Simulation summary

Q: What does N12 give for a 2D slab of ScSiTe3 (No. 162) (2 monolayers)?
A: The electron affinity is 4.49 eV.

Task: estimate the rVV10 result for a 2D slab of CaO4Cl2 (No. 68) (layer number N = 1).
Answer: electron affinity 2.29 eV

Q: What does DFT-LDA give for a BiSO3F(110) slab (No. 11) (slab thickness = 7.6 Å)?
A: The electron affinity is 3.33 eV.

Task: estimate the r²SCAN result for the (11-20) surface of Zn2In2O5 (R3m) (3.4 Å film).
Answer: electron affinity 4.49 eV

Q: What does HISS give for a Rb2Cd2OSe2(010) slab (No. 12) (slab thickness = 4.3 Å)?
A: The electron affinity is 1.16 eV.

Task: estimate the GGA-PBEsol result for a MgBeSn2As4(100) slab (No. 82) (slab thickness = 5.8 Å).
Answer: electron affinity 4.27 eV

Task: estimate the GGA-PBEsol result for the (0001) surface of Li2NiO2 (P-3m1) (4.9 Å film).
Answer: electron affinity 1.29 eV

Q: What does GGA-PBEsol give for the (110) surface of magnesium boronitride (Mg3BN3) (No. 123) (slab thickness = 6.5 Å)?
A: The electron affinity is 3.33 eV.

Q: What does GGA-PBEsol give for a Ga2NP(110) slab (No. 26) (slab thickness = 6.1 Å)?
A: The electron affinity is 3.78 eV.

Q: What does HSE06@PBE give for a MgHf2O5(001) slab (No. 63) (slab thickness = 10.4 Å)?
A: The electron affinity is 1.50 eV.

Task: estimate the HSE12 result for the (101) surface of Zn2SiO4 (I-42m) (8.1 Å film).
Answer: electron affinity 3.30 eV

Task: estimate the DFT-LDA result for the (010) surface of CsS3 (P-1) (9.1 Å film).
Answer: electron affinity 2.61 eV

Task: estimate the r²SCAN+D3(BJ) result for the (010) surface of Sr2SnO2S2 (C2/m) (9.5 Å film).
Answer: electron affinity 1.71 eV

Q: What does HISS give for a Si2GeSn(100) slab (No. 42) (d_slab = 12.1 Å, hydrogen termination)?
A: The electron affinity is 3.62 eV.

Q: What does r²SCAN give for a 2D slab of U2O4BrCl?
A: The electron affinity is 5.87 eV.

Task: estimate the DFT-LDA result for the (100) surface of barium zinc oxide (BaZnO2) (No. 62) (slab thickness = 14.9 Å).
Answer: electron affinity 2.03 eV

Task: estimate the HSE result for a CsAuTe2Se(010) slab (No. 15) (slab thickness = 13.2 Å).
Answer: electron affinity 2.86 eV

Q: What does GGA-PBEsol give for a TlSe-type thallium indium telluride(101) slab (slab thickness = 8.1 Å)?
A: The electron affinity is 3.98 eV.

Q: What does HSE give for a SnGe2SeTe2(010) slab (No. 8) (slab thickness = 8.3 Å)?
A: The electron affinity is 4.04 eV.

Task: estimate the r²SCAN+D3(BJ)-ATM result for a Cs2Sb(110) slab (No. 62) (slab thickness = 8.8 Å).
Answer: electron affinity 1.34 eV

Task: estimate the GGA-PBEsol result for a Li2Cu2TiS4(001) slab (No. 121) (slab thickness = 11.2 Å).
Answer: electron affinity 2.09 eV

Q: What does HLE16 give for the (11-20) surface of TlCdSbBr6 (P312) (7.1 Å film)?
A: The electron affinity is 5.05 eV.

Q: What does rVV10 give for a 2D slab of SnFBr (No. 11) (layer number N = 1)?
A: The electron affinity is 3.28 eV.

Q: What does optPBE-vdW give for a Pb3Sn2SeTe4(110) slab (No. 139) (slab thickness = 12.6 Å)?
A: The electron affinity is 3.79 eV.